crystal; method; remark; r_Rh–C (new bond in product 1) [Å]; first-product Mayer bond order for the newly created Rh–C bond; Hirshfeld charge of Rh in the first product [e]
metathesis reaction Rh(CH3)3F3 + Al(CH3)3 → Rh(CH3)4F2 + Al(CH3)2F in the gas phase; ωB97X-D3(BJ); a species has a lower, rearranged form; 2.10; 0.90; 0.62